Simulation summary

An ordered monolayer of the thiol C6H6S (R-SH → RS* + H*, R = phenyl, H* on a surface anion) on bare tetragonal SrTiO3(001), SrO-ended (coverage 4.95 molecules nm⁻², 3 per surface cell) was studied in BEEF-vdW on rev-vdW-DF2 geometries (remark: this kind of calculation missed its lab check; such changes were mostly too negative; protons moved, so the layer isn't quite the equation's product), where its work function change upon coating (vacuum level shift, no band bending) equals 2.40 eV.
An ordered monolayer of the alcohol C10H5F17O (R-OH → RO* + H*, R = 1H,1H,2H,2H-perfluorodecyl, H* on a surface anion) on bare wurtzite ZnO(10-10) (1.99 molecules per nm², 1 per cell) was studied in optB88-vdW on rev-vdW-DF2 geometries (remark: this kind of calculation missed its lab check; such changes were mostly too negative), where its work function change upon coating (vacuum level shift, no band bending) equals -0.51 eV.
Within rev-vdW-DF2, an ordered monolayer of the phosphonic acid C8H19O3P (R-PO(OH)2 → RPO3* + H2, R = octyl) on bare Ir(111) (3.93 molecules per nm², 1 per cell) (remark: this kind of calculation missed its lab check; such changes were mostly too negative) is found to have a Φ_coated − Φ_uncoated of -1.72 eV.
An ordered monolayer of the silanetriol C12H12O3Si (O-H* + R-Si(OH)3 → O-Si(OH)2R* + H2O, R = biphenyl-4-yl) on OH-saturated 4H-SiC(0001), each outermost Si carrying one OH (coverage 4.07 molecules nm⁻², 2 per surface cell) was studied in r2SCAN+rVV10 on rev-vdW-DF2 geometries (remark: this kind of calculation missed its lab check; on the hexagonally stacked one of this polytype's two terraces; such changes were mostly too negative; the silanes aren't cross-linked; the uncoated slab has two close forms, which differ in work function), where its work function change upon coating (vacuum level shift, no band bending) equals -0.88 eV.
An ordered monolayer of the carboxylic acid C12H24O2 (R-COOH → RCOO* + ½ H2, R = undecyl) on Ag(111) (clean surface) (coverage 4.63 molecules nm⁻², 1 per surface cell) was studied in BEEF-vdW on rev-vdW-DF2 geometries (remark: this kind of calculation missed its lab check; such changes were mostly too negative), where its Φ_coated − Φ_uncoated equals -0.28 eV.
An ordered monolayer of the alkyne C8H6 (R-C≡CH → RCC* + ½ H2, R = phenyl) on bare Pt(111) (5 molecules per nm², 2 per cell) was studied in rev-vdW-DF2 (remark: this kind of calculation missed its lab check; such changes were mostly too negative; includes a rearrangement of the surface), where its Φ_coated − Φ_uncoated equals -2.53 eV.
An ordered monolayer of the phosphonic acid C12H27O3P (R-PO(OH)2 → RPO3H* + ½ H2, R = dodecyl) on Ta(110) (clean surface) (coverage 3.72 molecules nm⁻², 2 per surface cell) was studied in rev-vdW-DF2 (remark: this kind of calculation missed its lab check; such changes were mostly too negative), where its Φ_coated − Φ_uncoated equals -2.36 eV.
Within rev-vdW-DF2, an ordered monolayer of the carboxylic acid C7H5F9O2 (R-COOH → RCOO* + ½ H2, R = 1H,1H,2H,2H-perfluorohexyl) on bare NiAl(110) surface (coverage 2.47 molecules nm⁻², 2 per surface cell) (remark: this kind of calculation missed its lab check; such changes were mostly too negative) is found to have a Φ_coated − Φ_uncoated of -0.93 eV.
An ordered monolayer of the carboxylic acid C11H5F17O2 (R-COOH → RCOO* + ½ H2, R = 1H,1H,2H,2H-perfluorodecyl) on Ni(111) (clean surface) (coverage 2.4 molecules nm⁻², 1 per surface cell) was studied in r2SCAN+rVV10 on rev-vdW-DF2 geometries (remark: this kind of calculation missed its lab check; such changes were mostly too negative), where its Φ_coated − Φ_uncoated equals 0.41 eV.
Within optB88-vdW on rev-vdW-DF2 geometries, an ordered monolayer of the phosphonic acid C11H25O4P (R-PO(OH)2 → RPO3H* + H*, R = 11-hydroxyundecyl, H* on a surface anion) on bare GaN(10-10) surface (coverage 3.04 molecules nm⁻², 1 per surface cell) (remark: this kind of calculation missed its lab check; such changes were mostly too negative; protons moved, so the layer isn't quite the equation's product) is found to have a work function change upon coating (vacuum level shift, no band bending) of 0.60 eV.
An ordered monolayer of the thiol C10H5F17S (R-SH → RS* + ½ H2, R = 1H,1H,2H,2H-perfluorodecyl) on bare Al(111) (2.9 molecules per nm², 1 per cell) was studied in rev-vdW-DF2 (remark: this kind of calculation missed its lab check; such changes were mostly too negative; a thicker slab binds a little more weakly), where its Φ_coated − Φ_uncoated equals 0.25 eV.
Within BEEF-vdW on rev-vdW-DF2 geometries, an ordered monolayer of the thiol C18H38S (R-SH → RS* + ½ H2, R = octadecyl) on bare TiC(100) surface (coverage 4.29 molecules nm⁻², 2 per surface cell) (remark: this kind of calculation missed its lab check; such changes were mostly too negative) is found to have a Φ_coated − Φ_uncoated of -1.78 eV.
Within rev-vdW-DF2, an ordered monolayer of the alcohol C18H38O (R-OH → RO* + ½ H2, R = octadecyl) on bare RuAl(110) surface (coverage 3.19 molecules nm⁻², 2 per surface cell) (remark: this kind of calculation missed its lab check; r2SCAN+rVV10's magnetism here may be an artefact; such changes were mostly too negative) is found to have a Φ_coated − Φ_uncoated of -1.57 eV.
Within optB88-vdW on rev-vdW-DF2 geometries, an ordered monolayer of the phosphonic acid C6H2F5O3P (R-PO(OH)2 → RPO3H* + ½ H2, R = pentafluorophenyl) on Cu(100) (clean surface) (coverage 3.16 molecules nm⁻², 2 per surface cell) (remark: this kind of calculation missed its lab check; such changes were mostly too negative; noisy by about 0.05 eV) is found to have a Φ_coated − Φ_uncoated of -0.03 eV.
Within rev-vdW-DF2, an ordered monolayer of the sulfonic acid C8H18O3S (R-SO3H → RSO3* + ½ H2, R = octyl) on bare Rh(111) (4.6 molecules per nm², 2 per cell) (remark: this kind of calculation missed its lab check; such changes were mostly too negative) is found to have a Φ_coated − Φ_uncoated of -1.50 eV.
An ordered monolayer of the carboxylic acid C12H24O3 (R-COOH → RCOO* + H*, R = 11-hydroxyundecyl, H* on a surface anion) on bare AlN(10-10) surface (coverage 3.24 molecules nm⁻², 1 per surface cell) was studied in rev-vdW-DF2 (remark: this kind of calculation missed its lab check; such changes were mostly too negative), where its work function change upon coating (vacuum level shift, no band bending) equals -1.29 eV.